GaN(10-10) fully covered with Ga–NH2 and N–H groups (one adsorbate per top-layer Ga or N), band of the twist of NH2 bonded to Ga and Hf (mixed with the rock of NH2 bonded to Ga; one mode per cell) at the reacting site after the step N-H* + HfCl4 → N-HfCl3* + HCl, A_cell = 1.0 nm²
functional: r²SCAN+rVV10
remark: not checked against measurements; the product may have lower forms
I_IR per cell (E ⊥ surface): 1.0 km/mol